First-principles data

With r²SCAN, we obtain for an O atom (bonded to 2 In, 1 Ga and 1 Zn at 1.87 to 2.38 Å) in amorphous-phase InGaZnO4 (undefected host, quenched structure no. 3) (remark: such values missed their lab check; a learned potential made the glass; the sign means little, as η is near 1) a quadrupole coupling C_Q of ¹⁷O of -3.71 MHz and a field-gradient asymmetry η of 0.92.